First-principles data

formula  symmetry  method  reflectance (450 nm) [%]  reflectance (550 nm) [%]  reflectance (633 nm) [%]  reflectance (650 nm) [%]
Sr2PdPt  P21/m  r2SCAN meta-GGA  43  40  45  45
Li5SnAs3  #15  r2SCAN meta-GGA  26  27  29  29
Ba2ZnGa3Sn4  #115  r2SCAN meta-GGA  61  62  58  58
NpSi  #62  r2SCAN meta-GGA  44  45  45  46
Ni5CuZn4  P4/mmm  r2SCAN meta-GGA  46  59  62  62
Sc2Ni4Al3  #64  r2SCAN meta-GGA  48  54  59  59
Na2Pt3Ga  #166  r2SCAN meta-GGA  52  55  58  59
Ca8Ag2Sn  #12  r2SCAN meta-GGA  53  56  63  64
La4Ni2Ru  #122  r2SCAN meta-GGA  59  61  62  61
HgGaBr  #156  r²SCAN+rVV10  43  41  37  37
Gd2Co7  #166  r2SCAN meta-GGA  60  58  58  59
CuIn2Se4  #12  r²SCAN+rVV10  32  28  26  26
LaPdCuGa2  #129  r2SCAN meta-GGA  50  59  65  66
CuAu7Al2  #139  r2SCAN meta-GGA  63  78  85  87
Sr3Al4  #63  r2SCAN meta-GGA  52  56  60  61
rock-salt LaO  Fm-3m  r2SCAN meta-GGA  29  75  76  77
SrMg2In3  #63  r2SCAN meta-GGA  69  69  69  69
Y2MgRu5Si2  P4/mbm  r2SCAN meta-GGA  45  44  42  42
PrSi (praseodymium monosilicide)  #62  r2SCAN meta-GGA  45  45  44  44
Pd6Sn2Te  #189  r2SCAN meta-GGA  47  55  59  61
SrLa4Au5  #123  r2SCAN meta-GGA  41  66  60  58
BaNiSi2  #59  r2SCAN meta-GGA  42  42  45  44
Ta4Pd2N  Fd-3m  r2SCAN meta-GGA  49  55  53  53
TiRhPt  P63/mmc  r2SCAN meta-GGA  57  58  58  58
Ag2MgGaTe4  #82  r²SCAN+rVV10  22  24  19  18
AuSnSe2  #166  r2SCAN meta-GGA  63  49  43  47
CaNi  #166  r²SCAN+rVV10  48  42  43  44
Ca2Y2Pd3  #166  r2SCAN meta-GGA  40  60  62  61
Hf2AuSi2  #127  r2SCAN meta-GGA  48  48  51  52
B2 ScCu  Pm-3m  r2SCAN meta-GGA  28  37  47  49
La2Rh3Ga2  #63  r2SCAN meta-GGA  52  54  57  58
AgAu12Al6  R-3  r2SCAN meta-GGA  66  69  71  72